Simulation summary

amorphous In2O3, In atom (bonded to 6 O at 2.10 to 2.31 Å), defect-free, quenched sample 4 | r2SCAN with semicore states (remark: such values missed their lab check, which had only other elements; a learned potential made the glass) | quadrupole coupling C_Q of ¹¹⁵In: 169 MHz
amorphous InGaZnO4 of low density (5.24 g/cm³), In atom (bonded to 5 O; 3.07 Å from the defect) at interstitial H (charge -1; as a hydroxyl; nearest metals Ga at 2.4 Å, Zn at 2.5 Å, Ga at 2.6 Å, Zn at 2.6 Å and Zn at 3.0 Å) | HSE06 on r2SCAN geometries (remark: such values missed their lab check, which had only other elements; a learned potential made the glass; metals trap two of the electrons, and in HSE06 such forms are almost never as stable as charge +1; includes a lasting rearrangement of the glass) | quadrupole coupling C_Q of ¹¹⁵In: -231 MHz
amorphous In-Ga oxide (In:Ga = 3:1), In atom (bonded to 6 O; 3.80 Å from the defect) at interstitial H (charge +1; as a hydroxyl; nearest metals Ga at 2.4 Å, In at 2.5 Å, Ga at 2.5 Å, In at 2.6 Å and In at 3.3 Å) | LAK on r2SCAN geometries (remark: such values missed their lab check, which had only other elements; a learned potential made the glass) | quadrupole coupling C_Q of ¹¹⁵In: -244 MHz
amorphous In-Ga-Zn oxide (In:Ga:Zn = 2:1:1), In atom (with a share of the trapped electrons; neighbours O at 2.13, 2.16, 2.17 and 2.39 Å; nearest metal Zn at 2.88 Å; 1.91 Å from the defect) at an O vacancy (charge 0; the missing O was bonded to 2 In and 2 Zn; nearest metals Zn at 1.6 Å, In at 1.9 Å, In at 2.2 Å, Zn at 2.4 Å and In at 3.5 Å) | HSE06 on r2SCAN geometries (remark: such values missed their lab check, which had only other elements; a learned potential made the glass) | quadrupole coupling C_Q of ¹¹⁵In: 294 MHz | field-gradient asymmetry η: 0.29